## Sb3TeI7 in P3m1
r2SCAN+rVV10 results
minimum Sb–Te interatomic distance: 2.96 angstrom
minimum Sb–I interatomic distance: 3.03 angstrom

## zirconium diphosphide in P4/nmm
r2SCAN results
400–700 nm absorption cross section per volume of a sphere in water in the small-particle limit: 11 μm²/μm³
700–1350 nm absorption cross section per volume of a sphere in water in the small-particle limit: 5.2 μm²/μm³

## CoReF6 in R-3
r2SCAN+U results
magnitude of m_s(Co) with SOC: 2.63 μ_B
magnitude of m_s(Re) with SOC: 1.44 μ_B
total spin magnetization with SOC: 0.06 μB per formula unit

## La2Ni4RhGe3 in P-4m2
r2SCAN results
mean atomic volume: 17.0 Å³ per atom

## Ti5Nb5Si6 in Amm2
r2SCAN results
mean atomic volume: 15.6 Å³ per atom

## RbPb2MoF8 in P2/m
r2SCAN+U results
electron effective mass: 0.87 m₀

## Pm2O2(CO3) in Cmcm
r2SCAN results
heat of formation: -3.00 eV/atom

## C12H24Cl4CuN6O8S2 in P-1
r2SCAN+rVV10 results
calculated energy band gap: 1.69 eV

## Hf5Ru4Al in P4/mmm
r2SCAN results
average imaginary part of the interband relative permittivity (800–2500 nm): 34

## Sr2La6Cu3TiO16 in Cmmm
r2SCAN results
density: 6.57 g/cc

## LiPmTe2 in R-3m
r2SCAN+rVV10 results
minimum Li–Te interatomic distance: 3.06 angstrom
minimum Pm–Te interatomic distance: 3.14 angstrom

## WFe4Pd in F-43m
r2SCAN results
electronic density of states N(E_F) with SO coupling: 0.71 per eV per atom